Relaxed structures from a DFT study of interstitial C near the interface of SiO2 on 4H-SiC(1-100)

They can include metastable forms and reference structures, such as a clean host or a free molecule. Learned potentials proposed many of the starting structures, and made any amorphous part.

A periodic cell (C81H4O69Si112, charge -2), relaxed in r2SCAN:
266
Lattice="12.3112 0 0 0 10.0772 0 -0.1149 0.7693 25.09" pbc="T T T"
C 7.76 7.072 0.132
C 4.579 7.196 0.091
Si 7.627 5.163 0.174
Si 4.532 5.278 0.16
C 1.487 7.189 0.215
H 3.034 10.045 0.176
Si 10.745 5.142 0.339
Si 1.475 5.296 0.314
C 10.75 7.037 0.304
C 6.073 4.57 1.023
Si 6.149 7.767 0.981
Si 6.098 2.692 1.133
Si 3.028 2.785 1.135
C 9.154 4.536 1.107
Si 3.055 7.765 1.12
Si 9.223 7.754 1.126
C 6.162 9.654 1.137
Si 9.179 2.697 1.226
Si 12.288 2.655 1.171
C 12.297 4.542 1.174
C 3.035 4.681 1.176
Si 12.272 7.757 1.172
C 3.042 9.635 1.196
C 12.23 9.64 1.193
C 9.192 9.653 1.163
Si 1.498 0.196 2.049
Si 4.598 0.2 2.028
C 1.525 2.091 2.037
C 4.553 2.105 2.007
Si 7.661 0.17 2.096
Si 10.713 0.182 2.106
C 7.631 2.07 2.061
C 10.738 2.083 2.08
C 6.132 7.117 2.712
C 9.231 7.108 2.828
Si 6.122 5.242 2.865
Si 9.176 5.234 2.911
C 3.055 7.147 2.901
C 12.286 7.109 2.927
Si 12.276 5.213 2.957
Si 3.054 5.263 2.951
Si 1.513 2.716 3.829
Si 4.583 2.724 3.811
Si 7.653 2.707 3.828
C 1.513 4.606 3.844
C 4.594 4.617 3.807
C 7.647 4.57 3.757
C 10.723 4.603 3.825
Si 1.513 7.747 3.818
Si 4.636 7.739 3.78
Si 7.654 7.699 3.799
Si 10.717 7.717 3.839
C 1.5 9.64 3.827
C 4.598 9.638 3.807
Si 10.731 2.714 3.851
C 7.669 9.61 3.853
C 10.734 9.615 3.86
Si 3.053 0.186 4.705
Si 6.13 0.168 4.715
Si 9.198 0.16 4.745
Si 12.275 0.185 4.731
C 3.046 2.088 4.709
C 6.114 2.075 4.702
C 9.199 2.071 4.731
C 12.28 2.088 4.722
C 6.885 7.001 5.313
C 8.387 6.994 5.386
Si 7.662 5.294 5.513
Si 1.505 5.236 5.626
Si 10.711 5.249 5.614
Si 4.614 5.262 5.594
C 1.501 7.127 5.608
C 4.416 7.141 5.58
C 10.892 7.127 5.625
Si 3.042 2.722 6.482
Si 6.126 2.711 6.473
Si 9.212 2.706 6.509
Si 12.276 2.722 6.498
C 3.054 4.602 6.503
C 6.128 4.572 6.488
C 9.207 4.562 6.515
C 12.269 4.601 6.509
Si 0.022 7.755 6.512
Si 2.987 7.759 6.489
Si 5.909 7.789 6.497
Si 9.404 7.781 6.537
C -0.019 9.645 6.518
C 3.03 9.65 6.499
C 6.102 9.661 6.512
C 9.24 9.658 6.541
C 4.576 2.089 7.348
C 1.497 2.095 7.379
C 7.663 2.068 7.369
C 10.765 2.093 7.423
Si 1.505 10.286 7.389
Si 4.572 10.286 7.372
Si 7.67 10.254 7.381
Si 10.766 10.288 7.418
Si 6.127 5.228 8.221
Si 3.055 5.231 8.282
Si 9.213 5.229 8.255
Si 12.264 5.233 8.287
C -0.024 7.129 8.315
C 3.049 7.129 8.293
C 6.126 7.127 8.265
C 9.245 7.13 8.315
Si 1.488 2.711 9.14
Si 4.592 2.72 9.087
Si 7.665 2.717 9.12
C 7.657 4.606 9.114
Si 7.679 7.752 9.137
C 4.589 9.624 9.146
Si 10.756 2.727 9.196
C 1.492 4.598 9.17
C 4.608 4.606 9.186
C 10.734 4.615 9.235
Si 4.614 7.738 9.162
Si 1.515 7.752 9.179
Si 10.747 7.754 9.218
C 1.502 9.641 9.18
C 7.681 9.635 9.164
C 10.766 9.645 9.204
C 3.053 2.057 9.935
C 6.11 2.078 9.973
C 9.197 2.087 10.037
Si 3.059 10.237 10.025
Si 6.129 10.269 10
C -0.011 2.108 10.134
Si -0.021 10.281 10.102
Si 9.217 10.279 10.053
Si 7.652 5.243 10.848
Si 1.487 5.244 10.93
C 7.682 7.14 10.947
Si 4.649 5.227 10.987
Si 10.723 5.265 11.03
C 1.521 7.135 10.966
C 4.657 7.12 10.958
C 10.726 7.157 11.036
Si 3.037 2.708 11.624
Si 6.071 2.683 11.717
Si 9.21 2.694 11.8
C 3.036 4.594 11.768
C 9.124 4.571 11.791
Si 3.111 7.703 11.801
Si -0.023 7.771 11.841
Si 6.176 7.805 11.835
C 3.074 9.576 11.821
C 6.139 9.681 11.779
Si -0.013 2.763 11.941
C 6.21 4.556 11.874
Si 9.178 7.82 11.882
C -0.017 9.635 11.909
C 9.222 9.699 11.856
C -0.04 4.658 11.951
C 4.52 2.096 12.607
C 7.605 2.122 12.646
C 1.614 2.059 12.668
C 10.734 2.096 12.734
Si 1.568 10.235 12.701
Si 4.595 10.282 12.665
Si 7.649 10.333 12.683
Si 10.76 10.3 12.799
O 8.702 4.945 13.171
O 3.279 6.93 13.263
O -0.049 7.116 13.354
Si 7.156 4.45 13.525
Si 2.992 5.336 13.467
O 6.38 7.498 13.475
O 8.976 7.567 13.525
Si 0.092 5.513 13.626
H 10.659 2.487 13.758
O 7.31 2.839 13.904
O 2.127 2.522 13.976
Si 3.772 2.777 14.133
H 4.631 9.833 14.075
O 1.568 5.242 14.225
O 1.712 9.744 14.245
O 7.609 9.724 14.207
Si 7.654 8.093 14.338
O 4.007 4.405 14.351
O 10.819 9.838 14.383
O 11.384 5.098 14.814
O 6.657 5.121 14.88
O 4.206 2.077 15.504
O 2.791 7.757 15.743
Si 1.755 9.012 15.673
O 7.646 7.804 15.937
Si 11.182 9.41 15.9
O 0.235 8.525 15.985
Si 11.327 4.685 16.37
Si 6.106 5.167 16.388
O 11.014 3.096 16.453
O 5.076 6.422 16.454
O 9.957 8.659 16.609
O 11.497 0.611 16.827
Si 3.988 7.539 16.824
O 2.274 10.103 16.772
Si 4.191 2.845 16.925
O 5.476 3.797 16.978
O 2.945 3.863 17.095
O 10.112 5.453 17.089
O 4.625 9.039 17.096
O 0.436 4.93 17.154
Si 8.503 8.343 17.238
O 7.405 5.275 17.299
Si 11.689 2.038 17.475
O 0.931 2.42 17.711
Si 3.587 10.156 17.733
Si 1.525 3.925 17.843
O 7.772 9.636 17.949
O 4.166 1.582 17.951
Si 8.794 5.533 18.026
O 3.248 7.108 18.204
O 8.677 7.144 18.355
O 11.026 2.174 18.934
O 8.906 4.356 19.153
O 3.195 9.591 19.203
O 1.809 4.323 19.379
Si 8.033 10.198 19.485
Si 3.353 8.007 19.553
O 9.615 9.803 19.575
O 7.894 1.781 19.763
O 4.852 7.765 20.093
Si 8.557 3.24 20.317
O 11.732 8.166 20.288
Si 11.277 2.163 20.538
O 2.115 7.578 20.466
O 7.035 9.308 20.456
Si 10.695 9.367 20.7
Si 1.204 4.342 20.882
O 0.19 3.089 21.019
O 0.388 5.742 21.043
O 11.552 10.715 21.014
O 9.895 2.775 21.109
Si 0.627 7.348 21.054
Si 6.121 8.062 21.054
O 6.936 6.666 21.218
O 7.762 4.167 21.412
O 2.431 4.14 21.944
O 9.689 8.943 21.873
Si 7.806 5.638 22.148
O 9.261 6.397 22.281
O 0.622 7.924 22.541
O 5.46 8.35 22.484
Si 9.403 7.862 23.015
O 2.914 9.007 23.064
Si 2.735 4.505 23.502
Si 1.398 8.808 23.638
Si 4.448 8.94 23.586
O 4.088 5.409 23.733
O 7.327 5.456 23.686
O 0.75 10.317 23.674
O 4.968 10.499 23.705
O 7.643 0.899 23.847
O 8.015 8.21 23.814
O 10.486 0.867 23.878
O 1.448 5.424 23.895
H 10.71 5.476 24.022
O 10.695 8.094 23.963
Si 11.969 1.042 24.575
Si 6.165 1.12 24.551
Si 9.063 1.209 24.604
O 2.845 3.256 24.568
O 5.949 2.729 24.732
O -0.105 2.661 24.771
O 9.082 2.83 24.805

A periodic cell (C81H4O69Si112, charge -2), relaxed in r2SCAN:
266
Lattice="12.3112 0 0 0 10.0772 0 -0.1149 0.7693 25.09" pbc="T T T"
C 7.76 7.072 0.132
C 4.579 7.196 0.091
Si 7.627 5.163 0.174
Si 4.532 5.279 0.16
C 1.487 7.19 0.215
H 3.034 10.045 0.176
Si 10.745 5.142 0.339
Si 1.476 5.296 0.314
C 10.75 7.037 0.304
C 6.073 4.57 1.023
Si 6.149 7.767 0.981
Si 6.099 2.693 1.133
Si 3.028 2.785 1.135
C 9.155 4.537 1.107
Si 3.055 7.765 1.12
Si 9.223 7.754 1.126
C 6.162 9.654 1.137
Si 9.179 2.697 1.226
Si 12.288 2.656 1.171
C 12.297 4.542 1.174
C 3.035 4.681 1.176
Si 12.272 7.758 1.172
C 3.042 9.635 1.196
C 12.23 9.64 1.193
C 9.192 9.653 1.163
Si 1.498 0.196 2.049
Si 4.598 0.2 2.028
C 1.525 2.092 2.037
C 4.553 2.105 2.007
Si 7.661 0.171 2.096
Si 10.713 0.182 2.106
C 7.631 2.07 2.061
C 10.738 2.083 2.08
C 6.132 7.117 2.712
C 9.231 7.108 2.828
Si 6.122 5.242 2.865
Si 9.176 5.234 2.911
C 3.055 7.148 2.901
C 12.286 7.109 2.927
Si 12.276 5.213 2.957
Si 3.054 5.264 2.951
Si 1.513 2.716 3.829
Si 4.583 2.724 3.811
Si 7.653 2.707 3.828
C 1.513 4.606 3.844
C 4.594 4.617 3.807
C 7.647 4.57 3.757
C 10.723 4.603 3.825
Si 1.513 7.747 3.818
Si 4.637 7.74 3.78
Si 7.655 7.7 3.799
Si 10.717 7.718 3.839
C 1.5 9.64 3.827
C 4.598 9.638 3.807
Si 10.731 2.714 3.851
C 7.67 9.61 3.853
C 10.734 9.615 3.86
Si 3.053 0.186 4.705
Si 6.13 0.168 4.715
Si 9.198 0.16 4.745
Si 12.275 0.185 4.731
C 3.046 2.088 4.709
C 6.114 2.075 4.702
C 9.199 2.071 4.731
C 12.28 2.088 4.722
C 6.885 7.001 5.313
C 8.387 6.994 5.386
Si 7.662 5.294 5.513
Si 1.505 5.236 5.626
Si 10.711 5.25 5.614
Si 4.614 5.262 5.594
C 1.501 7.127 5.608
C 4.416 7.141 5.58
C 10.892 7.127 5.625
Si 3.042 2.722 6.482
Si 6.126 2.711 6.473
Si 9.212 2.706 6.509
Si 12.276 2.722 6.498
C 3.054 4.602 6.503
C 6.128 4.572 6.488
C 9.207 4.562 6.515
C 12.269 4.601 6.509
Si 0.022 7.755 6.512
Si 2.987 7.759 6.489
Si 5.909 7.789 6.497
Si 9.404 7.781 6.537
C -0.018 9.645 6.518
C 3.03 9.65 6.499
C 6.102 9.661 6.512
C 9.24 9.659 6.541
C 4.576 2.089 7.348
C 1.497 2.095 7.379
C 7.663 2.068 7.369
C 10.766 2.093 7.423
Si 1.505 10.286 7.389
Si 4.572 10.286 7.372
Si 7.67 10.254 7.381
Si 10.766 10.288 7.418
Si 6.127 5.228 8.221
Si 3.055 5.231 8.282
Si 9.213 5.229 8.255
Si 12.264 5.233 8.287
C -0.024 7.129 8.315
C 3.049 7.129 8.293
C 6.126 7.128 8.265
C 9.245 7.13 8.315
Si 1.488 2.711 9.14
Si 4.592 2.72 9.087
Si 7.665 2.717 9.12
C 7.657 4.606 9.114
Si 7.679 7.752 9.137
C 4.589 9.624 9.146
Si 10.756 2.727 9.196
C 1.492 4.598 9.17
C 4.608 4.606 9.186
C 10.734 4.615 9.236
Si 4.614 7.738 9.162
Si 1.515 7.752 9.179
Si 10.747 7.754 9.218
C 1.502 9.641 9.18
C 7.681 9.635 9.164
C 10.766 9.645 9.204
C 3.053 2.057 9.935
C 6.11 2.078 9.973
C 9.197 2.087 10.037
Si 3.059 10.237 10.025
Si 6.129 10.269 10
C -0.011 2.108 10.134
Si -0.02 10.282 10.102
Si 9.217 10.279 10.053
Si 7.652 5.243 10.848
Si 1.487 5.244 10.93
C 7.683 7.14 10.947
Si 4.649 5.227 10.987
Si 10.723 5.266 11.03
C 1.521 7.135 10.966
C 4.657 7.12 10.958
C 10.726 7.158 11.036
Si 3.037 2.708 11.624
Si 6.071 2.683 11.717
Si 9.21 2.694 11.8
C 3.036 4.594 11.768
C 9.124 4.571 11.791
Si 3.111 7.703 11.801
Si -0.023 7.771 11.841
Si 6.176 7.805 11.835
C 3.074 9.576 11.821
C 6.139 9.681 11.779
Si -0.013 2.764 11.941
C 6.21 4.556 11.874
Si 9.178 7.82 11.882
C -0.016 9.635 11.909
C 9.222 9.699 11.856
C -0.04 4.658 11.951
C 4.52 2.096 12.607
C 7.605 2.122 12.646
C 1.614 2.059 12.668
C 10.734 2.096 12.734
Si 1.568 10.235 12.701
Si 4.595 10.282 12.665
Si 7.65 10.333 12.683
Si 10.76 10.3 12.799
O 8.702 4.945 13.171
O 3.279 6.93 13.264
O -0.049 7.117 13.354
Si 7.156 4.45 13.525
Si 2.992 5.336 13.467
O 6.38 7.498 13.475
O 8.976 7.567 13.525
Si 0.092 5.513 13.626
H 10.659 2.487 13.758
O 7.31 2.839 13.904
O 2.127 2.523 13.976
Si 3.772 2.777 14.133
H 4.631 9.833 14.075
O 1.568 5.242 14.225
O 1.712 9.744 14.245
O 7.609 9.724 14.207
Si 7.654 8.093 14.338
O 4.007 4.405 14.351
O 10.819 9.838 14.383
O 11.384 5.098 14.814
O 6.657 5.121 14.88
O 4.206 2.078 15.504
O 2.791 7.757 15.743
Si 1.755 9.012 15.673
O 7.646 7.804 15.937
Si 11.182 9.41 15.9
O 0.235 8.525 15.985
Si 11.327 4.685 16.37
Si 6.106 5.167 16.388
O 11.014 3.096 16.453
O 5.076 6.422 16.454
O 9.957 8.659 16.609
O 11.497 0.611 16.827
Si 3.988 7.539 16.824
O 2.274 10.103 16.772
Si 4.191 2.845 16.925
O 5.476 3.797 16.979
O 2.945 3.863 17.095
O 10.112 5.453 17.089
O 4.625 9.039 17.096
O 0.436 4.93 17.154
Si 8.503 8.343 17.238
O 7.405 5.275 17.299
Si 11.689 2.038 17.475
O 0.931 2.42 17.711
Si 3.587 10.156 17.733
Si 1.525 3.926 17.843
O 7.772 9.636 17.949
O 4.166 1.582 17.951
Si 8.794 5.533 18.026
O 3.248 7.108 18.204
O 8.677 7.144 18.355
O 11.026 2.174 18.934
O 8.906 4.356 19.153
O 3.195 9.592 19.203
O 1.809 4.323 19.379
Si 8.033 10.198 19.485
Si 3.353 8.007 19.553
O 9.615 9.803 19.575
O 7.894 1.781 19.763
O 4.851 7.765 20.093
Si 8.557 3.24 20.317
O 11.732 8.166 20.288
Si 11.277 2.163 20.538
O 2.115 7.578 20.466
O 7.035 9.308 20.456
Si 10.695 9.367 20.7
Si 1.205 4.342 20.882
O 0.19 3.089 21.019
O 0.388 5.742 21.043
O 11.552 10.715 21.014
O 9.895 2.775 21.109
Si 0.627 7.348 21.054
Si 6.121 8.062 21.054
O 6.936 6.666 21.218
O 7.762 4.167 21.412
O 2.431 4.14 21.944
O 9.689 8.943 21.873
Si 7.806 5.638 22.148
O 9.261 6.397 22.281
O 0.622 7.924 22.541
O 5.46 8.35 22.484
Si 9.403 7.862 23.015
O 2.914 9.007 23.064
Si 2.735 4.505 23.502
Si 1.398 8.808 23.638
Si 4.448 8.941 23.586
O 4.088 5.409 23.733
O 7.327 5.456 23.686
O 0.75 10.317 23.674
O 4.968 10.499 23.705
O 7.643 0.899 23.847
O 8.015 8.21 23.814
O 10.486 0.867 23.878
O 1.448 5.424 23.895
H 10.711 5.476 24.022
O 10.695 8.094 23.963
Si 11.969 1.042 24.575
Si 6.165 1.12 24.551
Si 9.063 1.209 24.604
O 2.845 3.256 24.568
O 5.949 2.729 24.732
O -0.105 2.661 24.771
O 9.082 2.83 24.805

A periodic cell (C81H4O69Si112, charge -2), relaxed in r2SCAN:
266
Lattice="12.3112 0 0 0 10.0772 0 -0.1149 0.7693 25.09" pbc="T T T"
C 4.578 7.191 0.099
Si 7.624 5.167 0.179
Si 4.533 5.277 0.162
C 7.758 7.074 0.16
C 1.486 7.185 0.23
H 3.028 10.034 0.173
Si 10.746 5.14 0.343
Si 1.475 5.293 0.321
C 10.749 7.031 0.33
C 6.069 4.579 1.024
Si 6.139 7.774 0.995
Si 6.094 2.696 1.108
Si 3.027 2.784 1.133
C 9.156 4.542 1.103
Si 3.058 7.762 1.127
C 9.197 9.645 1.143
C 6.148 9.65 1.112
Si 9.18 2.699 1.201
Si 12.288 2.651 1.17
C 12.297 4.538 1.179
C 3.035 4.679 1.179
Si 9.225 7.756 1.155
Si 12.271 7.757 1.185
C 3.039 9.632 1.196
C 12.229 9.638 1.194
Si 1.496 0.195 2.048
Si 4.597 0.201 2.018
Si 7.655 0.169 2.038
C 7.629 2.031 1.98
C 1.525 2.089 2.036
C 4.554 2.104 1.998
Si 10.708 0.18 2.098
C 10.733 2.081 2.071
C 6.119 7.135 2.741
Si 6.145 5.228 2.9
Si 9.149 5.21 2.938
C 3.057 7.14 2.916
C 9.234 7.117 2.877
C 12.286 7.103 2.945
Si 12.273 5.204 2.962
Si 3.058 5.254 2.955
C 7.645 4.383 3.668
Si 7.647 2.589 3.752
Si 1.512 2.713 3.826
Si 4.585 2.719 3.801
Si 10.725 2.705 3.842
C 1.514 4.601 3.844
C 4.598 4.609 3.808
C 10.718 4.594 3.825
Si 1.516 7.749 3.822
Si 4.637 7.747 3.763
Si 7.657 7.699 3.771
Si 10.719 7.727 3.831
C 1.498 9.64 3.826
C 4.592 9.637 3.798
C 7.657 9.641 3.79
C 10.732 9.614 3.855
Si 3.054 0.189 4.701
Si 6.125 0.173 4.707
Si 9.189 0.155 4.74
Si 12.272 0.188 4.727
C 9.198 2.049 4.717
C 3.047 2.089 4.706
C 6.106 2.055 4.689
C 12.277 2.088 4.719
C 7.536 6.458 5.001
Si 7.656 4.874 5.501
Si 1.514 5.24 5.62
Si 10.692 5.24 5.604
Si 4.668 5.254 5.582
C 1.519 7.133 5.61
C 10.731 7.131 5.626
C 4.638 7.157 5.585
C 7.706 7.671 5.776
Si 6.101 2.647 6.484
Si -0.03 2.732 6.492
Si 3.042 2.734 6.477
Si 9.229 2.661 6.513
C 6.108 4.489 6.515
C 9.224 4.519 6.524
C 3.072 4.623 6.492
C 12.266 4.617 6.5
Si 12.278 7.747 6.501
Si 3.075 7.752 6.477
Si 6.125 7.882 6.537
C -0.023 9.638 6.509
C 3.04 9.641 6.489
C 6.078 9.745 6.532
Si 9.26 7.87 6.573
C 9.267 9.735 6.563
Si 10.785 0.231 7.426
C 1.498 2.096 7.369
C 4.548 2.088 7.362
C 7.665 2.076 7.38
C 10.787 2.103 7.43
Si 1.509 10.275 7.375
Si 4.554 10.3 7.382
Si 7.674 10.278 7.389
Si 6.134 5.218 8.226
Si 3.064 5.233 8.278
Si 9.211 5.227 8.26
Si 12.266 5.235 8.284
C -0.028 7.128 8.303
C 3.066 7.128 8.281
C 6.133 7.115 8.274
C 9.248 7.123 8.32
Si 1.491 2.709 9.135
Si 4.588 2.724 9.093
Si 7.667 2.721 9.125
C 7.663 4.607 9.121
C 4.59 9.621 9.149
Si 10.762 2.733 9.2
C 1.497 4.599 9.162
C 4.611 4.607 9.189
C 10.737 4.619 9.234
Si 4.622 7.733 9.159
Si 7.683 7.743 9.152
Si 1.521 7.753 9.157
Si 10.749 7.752 9.214
C 1.505 9.642 9.171
C 7.683 9.632 9.166
C 10.771 9.646 9.206
C 3.051 2.055 9.938
C 6.11 2.079 9.973
C 9.201 2.088 10.037
Si 3.061 10.235 10.025
Si 6.13 10.268 10.002
C -0.006 2.109 10.134
Si -0.015 10.281 10.101
Si 9.221 10.279 10.054
Si 1.491 5.245 10.923
Si 7.655 5.245 10.855
C 1.525 7.136 10.949
Si 4.651 5.23 10.989
Si 10.726 5.269 11.031
C 4.662 7.122 10.96
C 7.687 7.141 10.961
C 10.729 7.16 11.036
Si 3.037 2.708 11.626
Si 6.073 2.683 11.718
Si 9.213 2.695 11.802
C 3.037 4.595 11.766
C 9.128 4.571 11.794
Si 3.112 7.704 11.796
Si -0.016 7.772 11.834
Si 6.178 7.807 11.843
C 3.074 9.576 11.821
C 6.141 9.682 11.782
Si -0.009 2.764 11.941
C 6.212 4.556 11.877
C -0.037 4.659 11.948
Si 9.182 7.822 11.89
C -0.011 9.636 11.908
C 9.225 9.7 11.857
C 4.521 2.097 12.608
C 7.607 2.123 12.647
C 1.616 2.06 12.672
C 10.738 2.096 12.734
Si 1.571 10.235 12.703
Si 4.596 10.283 12.666
Si 7.652 10.335 12.685
Si 10.764 10.3 12.799
O 8.705 4.946 13.174
O 3.271 6.931 13.26
O -0.035 7.118 13.347
Si 7.158 4.451 13.528
Si 2.991 5.336 13.466
O 6.382 7.501 13.483
O 8.981 7.57 13.533
Si 0.096 5.514 13.624
H 10.665 2.486 13.758
O 7.313 2.84 13.905
O 2.13 2.522 13.98
Si 3.774 2.779 14.134
H 4.629 9.834 14.076
O 1.569 5.238 14.226
O 1.713 9.744 14.247
O 7.613 9.728 14.209
O 4.009 4.407 14.35
Si 7.657 8.097 14.344
O 10.822 9.837 14.382
O 11.385 5.104 14.812
O 6.658 5.12 14.883
O 4.21 2.081 15.506
O 2.793 7.757 15.745
Si 1.756 9.012 15.675
O 7.649 7.809 15.942
Si 11.185 9.413 15.901
O 0.236 8.525 15.986
Si 11.329 4.69 16.368
Si 6.107 5.169 16.392
O 11.016 3.101 16.454
O 5.076 6.423 16.46
O 9.959 8.668 16.614
O 11.505 0.616 16.82
Si 3.988 7.54 16.829
O 2.275 10.104 16.773
Si 4.193 2.847 16.928
O 5.478 3.798 16.983
O 2.947 3.866 17.095
O 10.113 5.457 17.089
O 4.624 9.039 17.102
O 0.438 4.935 17.152
Si 8.505 8.348 17.244
O 7.407 5.28 17.302
Si 11.691 2.042 17.474
O 0.932 2.427 17.715
Si 3.585 10.158 17.736
Si 1.526 3.932 17.843
O 4.165 1.584 17.953
Si 8.796 5.537 18.028
O 7.773 9.639 17.956
O 3.244 7.11 18.209
O 8.681 7.147 18.358
O 11.025 2.168 18.933
O 8.908 4.358 19.155
O 3.19 9.594 19.206
O 1.811 4.332 19.378
Si 8.028 10.201 19.494
Si 3.346 8.01 19.558
O 9.608 9.802 19.591
O 7.893 1.785 19.77
O 4.844 7.767 20.099
Si 8.559 3.244 20.321
O 11.722 8.165 20.305
Si 11.279 2.162 20.536
O 2.105 7.584 20.472
O 7.026 9.312 20.462
Si 10.689 9.369 20.716
Si 1.204 4.344 20.881
O 0.194 3.088 21.012
O 0.383 5.741 21.045
O 11.552 10.716 21.018
O 9.899 2.777 21.109
Si 0.62 7.348 21.064
Si 6.118 8.06 21.056
O 6.942 6.668 21.212
O 7.769 4.174 21.418
O 2.429 4.143 21.944
O 9.687 8.954 21.897
Si 7.806 5.645 22.153
O 9.256 6.411 22.298
O 5.462 8.329 22.493
O 0.614 7.915 22.555
Si 9.396 7.874 23.038
O 2.913 8.986 23.071
Si 2.732 4.507 23.503
Si 1.397 8.799 23.648
Si 4.449 8.931 23.588
O 4.084 5.411 23.734
O 7.319 5.468 23.688
O 0.757 10.311 23.679
O 4.965 10.492 23.682
O 7.641 0.914 23.834
O 8.011 8.225 23.843
O 10.495 0.866 23.864
O 1.446 5.426 23.899
H 10.727 5.49 24.022
O 10.683 8.106 23.993
Si 6.155 1.124 24.529
Si 11.972 1.038 24.572
Si 9.069 1.21 24.586
O 2.84 3.257 24.567
O 5.92 2.732 24.705
O -0.099 2.656 24.77
O 9.11 2.834 24.778
